Within rev-vdW-DF2, cyclo[C(CH)CHCHCHCHCH] adsorbed on Mo(110) is found to have a shortest adsorbate-to-substrate C–Mo bond distance of 2.13 Å, a shortest adsorbate-to-substrate H–Mo bond distance of 2.10 Å, a d_C–H of the adsorbed species of 1.15 Å and a d_max(C-C) within the adsorbate of 1.48 Å.